Simulation summary

| Formula | Space group | Case | Theory | E_vac − EF [eV] |
|---|---|---|---|---|
| hexagonal Nb₄InC₂P(112̄0) slab | P6̄m2 | 8.0-Å-thick slab | TM | 3.81 |
| tetragonal Ag₇Cu₃(101) slab | P4/mmm | 8.4-Å-thick slab | HSE06 hybrid DFT | 4.13 |
| rhombohedral Hf₂TaSe₆ | R3̄ | 2D sheet, 4 monolayers | HSE06+D3(BJ) | 4.95 |
| orthorhombic Ta₂NbWRu₂(100) slab | Cmmm | 8.9-Å-thick slab | r2SCAN meta-GGA | 4.63 |